{"compound": "Ta6AgAu", "space_group": "P4/mmm", "system": "periodic 1/1 multilayer", "method": "r²SCAN", "energy of formation [eV/atom]": 0.09}
{"compound": "IrPtAl2", "space_group": "R-3m", "system": "2 + 2 superlattice", "method": "LDA", "remark": "doubtful: it includes the strain energy of another functional's geometry", "energy of formation [eV/atom]": -0.93}
{"compound": "MoWPt4Pd4", "space_group": "P2/m", "system": "periodic 1/1 multilayer", "method": "PBEsol", "energy of formation [eV/atom]": -0.24}
{"compound": "InBiTeSe", "space_group": "R-3m", "system": "periodic 2/2 multilayer", "method": "r²SCAN", "energy of formation [eV/atom]": -0.35}